Computed values

a-SiO2 slab with 4.1 surface OH per nm², reaction O-H* + Hf(OiPr)4 → O-Hf(OiPr)3* + iPrOH (Hf(OiPr)4 = tetraisopropoxohafnium), 1.45 nm² supercell, gas pressure 10 Pa / transition-state theory on ωB97M-V//r2SCAN+rVV10 (remark: r2SCAN+rVV10 missed its lab check on sticking probabilities; a lower path may exist; one patch of a glass that a learned potential made; the slab has a lower form) / base-10 logarithm of the per-site net rate in s⁻¹ at 150 °C, assuming no competing reactions: 4.1 / base-10 logarithm of the per-site net rate in s⁻¹ at 250 °C, assuming no competing reactions: 4.1 / base-10 logarithm of the per-site net rate in s⁻¹ at 350 °C, assuming no competing reactions: 4.0 / base-10 logarithm of the per-site net rate in s⁻¹ at 450 °C, assuming no competing reactions: 3.5